{"formula": "substitutional F on the O site in amorphous In-Ga-O (In:Ga = 1:1)", "case": "oxygen site, original nearest neighbors: Ga 1.83 Å, In 2.09 Å, In 2.10 Å", "xc": "r2SCAN meta-GGA", "remark": "a learned potential made the glass; not checked against measurements; one site in one model; includes a lasting rearrangement of the glass", "Fermi level, counted upwards from the conduction band minimum, at which the ion takes two electrons and parts into a neutral O vacancy and a distant ion (charge +1) [eV]": 1.08}
{"formula": "F occupying the oxygen site in underdense a-InGaZnO4 (ρ = 5.53 g cm⁻³)", "case": "O site originally coordinated by Ga (1.83 Å), two Zn (1.98 and 2.49 Å) and In (2.16 Å)", "xc": "HSE06 hybrid DFT", "remark": "a learned potential made the glass; not checked against measurements; one site in one model", "Fermi level, counted upwards from the conduction band minimum, at which the ion takes two electrons and parts into a neutral O vacancy and a distant ion (charge +1) [eV]": 0.58}
{"formula": "substitutional F on the O site in amorphous Ga-Zn-O (Ga:Zn = 1:2)", "case": "O site originally coordinated by Ga (1.92 Å) and three Zn (1.96, 1.99 and 2.09 Å)", "xc": "HSE06 hybrid DFT", "remark": "a learned potential made the glass; not checked against measurements; one site in one model; includes a lasting rearrangement of the glass", "Fermi level, counted upwards from the conduction band minimum, at which the ion takes two electrons and parts into a neutral O vacancy and a distant ion (charge +1) [eV]": -0.06}
{"formula": "substitutional F on the O site in amorphous In-Zn-O (In:Zn = 1:3)", "case": "O site originally coordinated by four Zn atoms at 1.92, 1.96, 1.99 and 2.02 Å", "xc": "HISS", "remark": "a learned potential made the glass; not checked against measurements; one site in one model; includes a lasting rearrangement of the glass", "Fermi level, counted upwards from the conduction band minimum, at which the ion takes two electrons and parts into a neutral O vacancy and a distant ion (charge +1) [eV]": 0.89}
{"formula": "substitutional F on the O site in amorphous Ga-Zn-O (Ga:Zn = 1:1)", "case": "at an O site with original Ga–O bond lengths of 1.88, 1.88 and 1.97 Å", "xc": "HSE06 (relaxed in HSE06)", "remark": "a learned potential made the glass; not checked against measurements; one site in one model", "Fermi level, counted upwards from the conduction band minimum, at which the ion takes two electrons and parts into a neutral O vacancy and a distant ion (charge +1) [eV]": -0.01}
{"formula": "F on O's site in amorphous Ga-Zn oxide (Ga:Zn = 1:5)", "case": "at an O site originally bonded to Zn at 1.96 Å, Zn at 2.00 Å, Zn at 2.02 Å, Zn at 2.03 Å", "xc": "HSE06 hybrid DFT", "remark": "a learned potential made the glass; not checked against measurements; one site in one model", "Fermi level, counted upwards from the conduction band minimum, at which the ion takes two electrons and parts into a neutral O vacancy and a distant ion (charge +1) [eV]": 0.22}
{"formula": "substitutional F on the O site in amorphous In-Zn-O (In:Zn = 2:1)", "case": "on a host O site, original nearest neighbours Zn (1.96 Å), Zn (2.04 Å), In (2.13 Å) and In (2.20 Å)", "xc": "r2SCAN meta-GGA", "remark": "a learned potential made the glass; not checked against measurements; one site in one model", "Fermi level, counted upwards from the conduction band minimum, at which the ion takes two electrons and parts into a neutral O vacancy and a distant ion (charge +1) [eV]": 0.94}
{"formula": "a-InGaZnO (In:Ga:Zn = 2:3:1) with one O atom replaced by F", "case": "on a host O site, original nearest neighbours Ga (1.86 Å), Ga (2.06 Å), In (2.20 Å) and In (2.23 Å)", "xc": "DD-PBE0", "remark": "a learned potential made the glass; not checked against measurements; one site in one model", "Fermi level, counted upwards from the conduction band minimum, at which the ion takes two electrons and parts into a neutral O vacancy and a distant ion (charge +1) [eV]": -0.11}